DFT results

[PBE] (0 0 1) B20 CoGe surface, slab thickness = 6.8 Å (remark: doubtful: it includes the strain energy of another functional's geometry): surface energy σ = 1.32 J/m2
[revTPSS] 2H-WTe2 (space group P63/mmc), sheet, 1 layer: theoretical band-gap energy = 1.13 eV [experiment: WTe2 (1T', 6-layer polytype): band gap 0.06 eV (quantum spin Hall monolayer on bilayer graphene/6H-SiC, ARPES)]
[PBEsol] TiHfN (space group Cmmm): bulk modulus K = 213 GPa
[PET-OMAD-S (machine-learned potential)] TeSe5 (space group P1) (remark: doubtful: it relaxed to a cell whose proportions differ from the given one's by over 8%): mean atomic volume = 25.2 A^3/atom